Calculated properties

crystal	symmetry	theory	result
triclinic CePt5Sb	P-1, triclinic	r2SCAN meta-GGA	density of states at the Fermi level with spin-orbit coupling 0.65 per eV per atom
HfRh3Zn2	P-3m1	r2SCAN meta-GGA	density of states at the Fermi level with spin-orbit coupling 0.28 per eV per atom; E_coh with spin-orbit coupling 4.89 eV per atom
tetragonal Os2Si2Th	I4/mmm, tetragonal	r2SCAN meta-GGA	density of states at the Fermi level with spin-orbit coupling 0.50 per eV per atom
tetragonal Co13La6Tl	I4/mcm, tetragonal	r2SCAN meta-GGA	density of states at the Fermi level with spin-orbit coupling 0.69 per eV per atom
orthorhombic B4CrW3	Imm2, orthorhombic	r2SCAN meta-GGA	density of states at the Fermi level with spin-orbit coupling 0.27 per eV per atom; E_coh with spin-orbit coupling 6.76 eV per atom
Rb2SnSb	Pbcm	r2SCAN+rVV10	density of states at the Fermi level with spin-orbit coupling 0.12 per eV per atom
monoclinic Ba3I2Pb	C2/c, monoclinic	r2SCAN+rVV10	density of states at the Fermi level with spin-orbit coupling 0.15 per eV per atom
orthorhombic Ru2Ta3W	Imma, orthorhombic	r2SCAN meta-GGA	density of states at the Fermi level with spin-orbit coupling 0.55 per eV per atom; E_coh with spin-orbit coupling 7.41 eV per atom